{"formula": "Ti3VC2Sb2", "sg": "P3m1", "xc": "PET-OMAD-S (machine-learned potential)", "compression modulus [GPa]": 150}
{"formula": "cubic potassium niobate", "xc": "r2SCAN", "compression modulus [GPa]": 195, "lab value": "KNbO3 (perovskite, Amm2): bulk modulus = 138 GPa"}
{"formula": "NbVInC", "sg": "P-3m1", "xc": "PET-OMAD-S (machine-learned potential)", "compression modulus [GPa]": 148}
{"formula": "Fe5Co4", "sg": "I4/mmm", "xc": "MACE-MPA-0 (machine-learned potential)", "compression modulus [GPa]": 212}
{"formula": "CoAg", "sg": "P-3m1", "xc": "PBEsol", "compression modulus [GPa]": 158}
{"formula": "AuIn8", "sg": "I4/mmm", "xc": "PBEsol", "compression modulus [GPa]": 50}
{"formula": "Pt2AuCu", "sg": "R-3m", "xc": "PET-OMAD-S (machine-learned potential)", "compression modulus [GPa]": 210}
{"formula": "Sc8C2N2SeS3", "sg": "C2/m", "xc": "PET-OMAD-S (machine-learned potential)", "compression modulus [GPa]": 132}
{"formula": "SrRhO4", "sg": "C2/c", "xc": "MACE-MPA-0 (machine-learned potential)", "compression modulus [GPa]": 64}
{"formula": "K3Ag3As2", "sg": "R-3m", "xc": "SevenNet-0+D3(BJ) (machine-learned potential)", "compression modulus [GPa]": 24}
{"formula": "Ga2Al2N3P", "sg": "R3m", "xc": "PET-OMat-S (machine-learned potential)", "compression modulus [GPa]": 136}
{"formula": "Al4NP3", "sg": "Cm", "xc": "GFN1-xTB (tight binding)", "compression modulus [GPa]": 73}
{"formula": "HfZrN", "sg": "P2/m", "xc": "r2SCAN", "compression modulus [GPa]": 171}
{"formula": "Ag2CdSiS4", "sg": "Pmn21", "xc": "PBEsol", "compression modulus [GPa]": 66}
{"formula": "NiAg3Cu2Al8", "sg": "Pm", "xc": "EAM (force field)", "remark": "doubtful: it relaxed to a cell whose proportions differ from the given one's by over 8%", "compression modulus [GPa]": 109}
{"formula": "Ta2MoS5Se", "sg": "Cm", "xc": "r2SCAN+D3(BJ)", "compression modulus [GPa]": 55}
{"formula": "Sc7Ga5Ge6O30", "sg": "P1", "xc": "r2SCAN", "compression modulus [GPa]": 161}
{"formula": "BaRh2In5", "sg": "Immm", "xc": "PET-OMAD-S (machine-learned potential)", "compression modulus [GPa]": 60}
{"formula": "CoPd3Se6", "sg": "R-3", "xc": "HSE06", "compression modulus [GPa]": 62}
{"formula": "Nb2PtAl3", "sg": "R-3m", "xc": "PBEsol", "compression modulus [GPa]": 180}
{"formula": "Ta5NbW", "sg": "Cm", "xc": "PET-OMAD-S (machine-learned potential)", "compression modulus [GPa]": 181}
{"formula": "BaSr8Ca4", "sg": "I4/m", "xc": "SevenNet-l3i5 (machine-learned potential)", "compression modulus [GPa]": 13}
{"formula": "Cd2Zn2Te3S", "sg": "Cm", "xc": "PET-MAD-S 1.6+D3(BJ) (machine-learned potential)", "compression modulus [GPa]": 48}
{"formula": "NbPt4Pd2", "sg": "C2/m", "xc": "PBEsol", "compression modulus [GPa]": 262}
{"formula": "Zr3Se2", "sg": "I4/mmm", "xc": "PBEsol", "compression modulus [GPa]": 75}
{"formula": "EuZnSbF", "sg": "P4/nmm", "xc": "SevenNet-0 (machine-learned potential)", "compression modulus [GPa]": 51}
{"formula": "Zr2Ti2VN5", "sg": "I4mm", "xc": "PBEsol", "compression modulus [GPa]": 279}
{"formula": "Ba2SrSi3O9", "sg": "R-3m", "xc": "rigid-ion Morse (force field)", "compression modulus [GPa]": 142}
{"formula": "Sr6ZrO8", "sg": "Fm-3m", "xc": "MACE-MPA-0 (machine-learned potential)", "compression modulus [GPa]": 79}
{"formula": "Ba3SrTa2O9", "sg": "P-3m1", "xc": "PBEsol", "compression modulus [GPa]": 100}
{"formula": "Ti5Co4Al", "sg": "P4/mmm", "xc": "PBEsol", "compression modulus [GPa]": 158}
{"formula": "In5NAsP2Sb", "sg": "Pm", "xc": "PET-OMAD-S (machine-learned potential)", "compression modulus [GPa]": 61}